When Cu on Hf's site in monoclinic HfO2 in P21/c (net spin 1 μB at charge -2 and 0 μB at charge -3) is calculated with DD-r²SCAN + one-dimensional multiphonon theory with HSE06 coupling (remark: other routes probably dominate; such values missed their lab check badly, and real capture can be far faster), the direct multiphonon-emission cross section for conduction-band electron capture at 300 K, q = -2 is 2.2e-22 cm².